First-principles data

Lu₂InN₃ [P3̄m1] by PET-MAD-S 1.6 (machine-learned potential) → G_VRH 111.0 GPa, Young's modulus (Voigt–Reuss–Hill average) 274.9 GPa, elastic modulus C11 353.0 GPa, elastic modulus C12 88.70 GPa, elastic modulus C13 84.68 GPa, elastic modulus C33 356.3 GPa
wurtzite zinc telluride [P6₃mc] by bond-order (force field) → G_VRH 21.47 GPa, Young's modulus (Voigt–Reuss–Hill average) 57.41 GPa, elastic modulus C11 87.84 GPa, elastic modulus C12 45.97 GPa, elastic modulus C13 41.02 GPa, elastic modulus C33 97.72 GPa [experiment: ZnTe (F-43m): shear modulus 23.5 GPa; ZnTe (zincblende, F-43m): Young's modulus 64 GPa (isotropic polycrystal average)]
ordered Sc₀.₅In₀.₅N [P4/mmm], [001], [110] shear strain component = +1.2% by DFT (PBEsol) → G_VRH 121.1 GPa, Young's modulus (Voigt–Reuss–Hill average) 301.0 GPa, strain energy per atom 0.693 meV per atom, shear stress 1.561 GPa, Poisson's ratio (Voigt–Reuss–Hill average) 0.243
Ca2PI [R-3m] by DFT (PBEsol) → G_VRH 23.16 GPa, Young's modulus (Voigt–Reuss–Hill average) 57.42 GPa, elastic modulus C11 76.16 GPa, elastic modulus C12 21.35 GPa, elastic modulus C13 20.48 GPa
InGaAlN₃ [P3m1], (0001) in-plane biaxial strain of -0.8% by DFT (PBEsol) → G_VRH 82.16 GPa, Young's modulus (Voigt–Reuss–Hill average) 213.5 GPa, elastic modulus C11 310.2 GPa, elastic modulus C12 116.2 GPa, elastic modulus C13 92.95 GPa
Mg₂HgSeTe₂ [I4̄m2] by PET-OMAD-S (machine-learned potential) → G_VRH 10.70 GPa, Young's modulus (Voigt–Reuss–Hill average) 29.42 GPa, elastic modulus C11 58.06 GPa, elastic modulus C12 27.38 GPa, elastic modulus C13 35.45 GPa, elastic modulus C33 42.35 GPa
GaBP₂ [R3m], (0001) in-plane biaxial strain of +1% by PBE+D3(BJ) → G_VRH 78.56 GPa, Young's modulus (Voigt–Reuss–Hill average) 187.3 GPa, elastic modulus C11 195.1 GPa, elastic modulus C12 41.40 GPa, elastic modulus C13 43.84 GPa
wurtzite zinc oxide by DFT (PBEsol) → G_VRH 39.44 GPa, Young's modulus (Voigt–Reuss–Hill average) 108.6 GPa, elastic modulus C11 203.1 GPa, elastic modulus C12 126.8 GPa, elastic modulus C13 112.0 GPa [experiment: shear modulus 46.3 GPa (zincite, single crystal, 298 K, constant electric field), Young's modulus 124 GPa (298 K), C11 209.7 GPa (single crystal), C12 118 GPa (wurtzite, single crystal), C13 105.1 GPa (zincite, single crystal, 298 K)]